First-principles data

When a neutral Al interstitial in NiAg2Al3 (space group P-6m2) (24-atom cell) is calculated with DFT-r2SCAN, the density of electronic states g(E) within roughly 0.4 eV on either side of the Fermi level is 0.317 states/eV per atom.
We ran r²SCAN+rVV10 on V substituting for Ni in LaNiO3 (space group R-3c) (25% V) (remark: doubtful: the average over energy may be far from the value at the Fermi level itself, and can even change the other way) and found that its density of electronic states g(E) within roughly 0.4 eV on either side of the Fermi level is 0.227 states/eV per atom and its DOS spin polarization near E_F is 54.74 %.
When Ge replacing Ta in beta-Ta2N (substitution level 1/18) is calculated with DFT-PBEsol, the density of electronic states g(E) within roughly 0.4 eV on either side of the Fermi level is 0.354 states/eV per atom.
We ran r²SCAN+SOC on Nb4Ir5 (space group I4/mmm) (remark: doubtful: the cell's symmetry or starting geometry may have kept it from a lower structure) and found that its density of electronic states g(E) within roughly 0.4 eV on either side of the Fermi level is 0.676 states/eV per atom.